Simulation summary

In-site vacancy near the interface of HfO2 atop In-terminated InAs(001), cation-terminated InAs(001)/HfO2, lower face, interface 2, 0.2 Å inside the InAs, 2 As + 3 O site coordination | HISS (remark: one site in one model; one charge is only metastable; includes a wider rearrangement of the stack; the defect moves or rebonds away from this site; the same calculation in HSE06 missed its lab check) | trap energy ET − EV for the -1/-2 transition, with respect to the InAs valence band 0.83 eV
interstitial H near the interface of Al2O3 on In-terminated InAs(001), 2.0 Å into the InAs from interface 2, the lower cation-terminated (001) face of InAs against Al2O3, bonded to 1 As at charge +1, bonded to 1 In at charge -1 | r2SCAN meta-GGA (remark: one site in one model; one charge is only metastable; the same calculation in HSE06 missed its lab check) | trap energy ET − EV for the 0/-1 transition, with respect to the InAs valence band 0.46 eV